Computed values

Formula; Case; Functional; Remark; Result
freestanding Hf0.5Zr0.5O2 membrane with (100) faces and 6 cation layers, derived from the polar oIII polymorph (Pca2_1); [001] polar axis, Hf and Zr on alternating atomic planes, HCl adsorbed on both surfaces at 2 per 26 Å² each; r2SCAN+rVV10; not checked against measurements; "mean bond length of Cl bound to 1 cation (at the polarization's negative face) 2.53 Å; mean Bader charge of Cl bound to 1 cation (at the polarization's negative face) -0.68 e; ⟨dM–Cl⟩ for μ_2-Cl at the negative polar surface 2.66 angstrom; mean QTAIM charge of Cl coordinated by 2 cations at the negative-polarization surface -0.66 e; ⟨dM–O⟩ for μ_3-O at the negative polar surface 2.10 angstrom; mean QTAIM charge of O coordinated by 3 cations at the negative-polarization surface -1.31 e"
freestanding HfO2 membrane with (100) faces and 6 cation layers, derived from the polar oIII polymorph (Pca2_1); top and bottom surfaces each with 2 adsorbed HCl per 25 Å² cell, polar direction c; r2SCAN+rVV10; not checked against measurements; "average cation–Cl bond length for surface Cl coordinated to 1 cation 2.51 angstrom; mean QTAIM charge of surface chlorine bonded to 1 cation -0.68 e; ⟨M–Cl⟩ bond length of 2-coordinated surface Cl atoms 2.65 angstrom; average Bader charge on surface Cl atoms bonded to 2 cations -0.66 e; ⟨M–O⟩ bond length of 3-coordinated surface O atoms 2.09 angstrom; average Bader charge on surface O atoms bonded to 3 cations -1.30 e"
a free-standing (011) film of 8 cation layers cut from polar orthorhombic (Pca21) ZrO2; polar axis c, with 3 HCl taken up on each face per 38 Å² cell; r2SCAN+rVV10; "not checked against measurements; it may have no barrier to the lower form; only metastable"; "mean bond length of Cl bound to 1 cation (at the polarization's negative face) 2.40 Å; mean Bader charge of Cl bound to 1 cation (at the polarization's negative face) -0.63 e; mean Bader charge of ClH bound to no cations (at the polarization's negative face) -0.01 e; ⟨dM–O⟩ for μ_3-O at the negative polar surface 2.09 angstrom; mean QTAIM charge of O coordinated by 3 cations at the negative-polarization surface -1.30 e; ⟨d(M–OH)⟩ for μ_3-OH on the P− face 2.33 angstrom"
isolated Al2O3(100) slab of 6 cation layers built from the θ phase (C2/m); Miller indices referred to a 11.8 × 2.9 × 5.6 Å cell, 2×1 surface cell, 2 HCl adsorbed per 33 Å² cell on each surface; r2SCAN+rVV10; not checked against measurements; "average cation–Cl bond length for surface Cl coordinated to 1 cation 2.25 angstrom; mean QTAIM charge of surface chlorine bonded to 1 cation -0.77 e; mean Bader charge of surface ClH species with no bonded cation neighbors -0.03 e; ⟨M–O⟩ bond length of 3-coordinated surface O atoms 1.83 angstrom; average Bader charge on surface O atoms bonded to 3 cations -1.66 e; average M–OH bond length for surface OH coordinated to 3 cations 2.04 angstrom"